Simulation summary

Crystal & Case & Theory & Remark & ¹⁷O QCC (C_Q) [MHz] \\
\hline
amorphous InGaZnO$_4$ & O atom (bonded to 1 In, 1 Ga and 1 Zn at 1.80 to 2.18 Å), defect-free quenched configuration #2 & LAK on r²SCAN geometries & such values missed their lab check; a learned potential made the glass & 5.20 \\